Simulation summary

## AlRe3O12 [C2/c]
r2SCANh results
computed energy gap: 5.38 eV